Computed values

1. gaseous ReCl4, name: rhenium tetrachloride: ωB97X-D3(BJ) zero-point energy 0.132 eV, lowest harmonic wavenumber 55 cm-1, highest harmonic wavenumber 432 cm-1
2. gaseous VF4⁺, singlet, cation of: vanadium tetrafluoride: ωB97X-D3(BJ) zero-point energy 0.306 eV, lowest harmonic wavenumber 230 cm-1, highest harmonic wavenumber 954 cm-1
3. gaseous Ta(NEt2)3⁺, doublet, cation of: tris(diethylamido)tantalum: ωB97X-D3(BJ) zero-point energy 11.467 eV
4. gaseous SnHI3⁺, doublet, cation of: hydridotriiodotin: ωB97X-D3(BJ) zero-point energy 0.245 eV, lowest harmonic wavenumber 50 cm-1, highest harmonic wavenumber 2057 cm-1
5. gaseous As(CF3)3⁻, doublet, anion of: tris(trifluoromethyl)arsine: ωB97X-D3(BJ) zero-point energy 1.093 eV
6. gaseous CF3CO⁺, singlet, cation of: trifluoroacetyl radical: ωB97X-D3(BJ) zero-point energy 0.610 eV, lowest harmonic wavenumber 162 cm-1, highest harmonic wavenumber 2425 cm-1
7. gaseous OsO4, name: osmium tetroxide: ωB97X-D3(BJ) zero-point energy 0.371 eV, lowest harmonic wavenumber 351 cm-1, highest harmonic wavenumber 1086 cm-1
8. gaseous PH2Et, name: ethylphosphine: ωB97X-D3(BJ) zero-point energy 2.290 eV
9. gaseous CoOCl⁺, quartet, cation of: chlorooxocobalt: ωB97X-D3(BJ) (remark: a ground state's spin is unsure) zero-point energy 0.098 eV
10. gaseous Si(NMe2)(OMe)3⁺, doublet, cation of: (dimethylamino)trimethoxysilane: ωB97X-D3(BJ) zero-point energy 5.757 eV
11. gaseous RhCl(PF3)⁻, doublet, anion of: chloro(trifluorophosphine)rhodium: ωB97X-D3(BJ) zero-point energy 0.298 eV, lowest harmonic wavenumber 55 cm-1, highest harmonic wavenumber 851 cm-1
12. gaseous TiCl3⁺, singlet, cation of: titanium trichloride: ωB97X-D3(BJ) zero-point energy 0.127 eV
13. gaseous CH2CN, name: cyanomethyl radical: ωB97X-D3(BJ) zero-point energy 0.851 eV, lowest harmonic wavenumber 390 cm-1, highest harmonic wavenumber 3307 cm-1
14. gaseous LaH(NHMe)2⁺, doublet, rearranged, cation of: hydridobis(methylamido)lanthanum: ωB97X-D3(BJ) zero-point energy 3.251 eV
15. gaseous In(tBu)2, name: bis(tert-butyl)indium: ωB97X-D3(BJ) zero-point energy 6.564 eV
16. gaseous InH2(AsH3), name: (arsine)dihydridoindium: ωB97X-D3(BJ) zero-point energy 0.957 eV, lowest harmonic wavenumber 99 cm-1, highest harmonic wavenumber 2330 cm-1
17. gaseous SiMe2Cl2⁻, doublet, anion of: dichlorodimethylsilane: ωB97X-D3(BJ) (remark: the ion is at best metastable) zero-point energy 2.066 eV
18. gaseous RuH(CO)3⁻, singlet, anion of: tricarbonylhydridoruthenium: ωB97X-D3(BJ) zero-point energy 0.840 eV, lowest harmonic wavenumber 66 cm-1, highest harmonic wavenumber 2060 cm-1
19. gaseous CuCp(NH3)⁻, doublet, anion of: ammine(cyclopentadienyl)copper: ωB97X-D3(BJ) (remark: more diffuse functions might bind the anion more) zero-point energy 3.251 eV
20. gaseous C6H5F, name: fluorobenzene: ωB97X-D3(BJ) zero-point energy 2.534 eV
21. gaseous Cu(acac)(SMe2)⁺, doublet, cation of: (acetylacetonato)(dimethyl sulfide)copper: ωB97X-D3(BJ) zero-point energy 5.239 eV
22. gaseous Au(CNMe), name: (methyl isocyanide)gold: ωB97X-D3(BJ) zero-point energy 1.265 eV, lowest harmonic wavenumber 33 cm-1, highest harmonic wavenumber 3179 cm-1
23. gaseous GaH2(OH2)⁺, singlet, cation of: aquadihydridogallium: ωB97X-D3(BJ) zero-point energy 1.066 eV, lowest harmonic wavenumber 343 cm-1, highest harmonic wavenumber 3854 cm-1
24. gaseous ScI, name: scandium monoiodide: ωB97X-D3(BJ) (remark: a ground state's spin is unsure) zero-point energy 0.017 eV, harmonic wavenumber 271 cm-1
25. gaseous ZnH(NEt2)⁺, doublet, cation of: (diethylamido)hydridozinc: ωB97X-D3(BJ) zero-point energy 3.917 eV
26. gaseous CoH(CO)4⁻, doublet, rearranged, anion of: tetracarbonylhydridocobalt: ωB97X-D3(BJ) zero-point energy 1.085 eV
27. gaseous Ni(EtCp)2⁺, doublet, cation of: bis(ethylcyclopentadienyl)nickel: ωB97X-D3(BJ) zero-point energy 7.725 eV
28. gaseous CuCp(thf), name: (cyclopentadienyl)(tetrahydrofuran)copper: ωB97X-D3(BJ) zero-point energy 5.530 eV
29. gaseous BF3(OH2)⁻, doublet, in loosely held pieces, anion of: aquatrifluoroboron: ωB97X-D3(BJ) zero-point energy 0.716 eV, lowest harmonic wavenumber 60 cm-1, highest harmonic wavenumber 3915 cm-1
30. gaseous CBr2I⁻, singlet, anion of: dibromoiodomethyl radical: ωB97X-D3(BJ) zero-point energy 0.119 eV
31. gaseous SiMe3(NiPr2), name: (diisopropylamino)trimethylsilane: ωB97X-D3(BJ) zero-point energy 8.410 eV
32. gaseous Ta(NtBu)(NEtMe)⁺, doublet, rearranged, cation of: (tert-butylimido)(ethylmethylamido)tantalum: ωB97X-D3(BJ) zero-point energy 6.511 eV